Ge3Si3N8 (Pm, no. 6), biaxial ε∥ = -0.8%, (001) plane; GGA-PBE; strain energy per atom: 1.899 meV/atom; direction-averaged in-plane stress σip (positive for tension): -3.144 GPa
Al2GaInP4 (P3m1, no. 156), biaxial ε∥ = +3%, (0001) plane; GFN1-xTB (tight binding); strain energy per atom: 17.06 meV/atom; direction-averaged in-plane stress σip (positive for tension): 3.799 GPa
B2 NiAl (Pm-3m, no. 221), biaxial ε∥ = +4.5%, (111) plane; PET-MAD-S 1.6 (machine-learned potential); strain energy per atom: 46.45 meV/atom; direction-averaged in-plane stress σip (positive for tension): 12.95 GPa
Li2Ag3 (I4/mmm), +0.8% biaxial strain in the (001) plane; MACE-MPA-0 (machine-learned potential); strain energy per atom: 0.202 meV/atom; direction-averaged in-plane stress σip (positive for tension): 0.249 GPa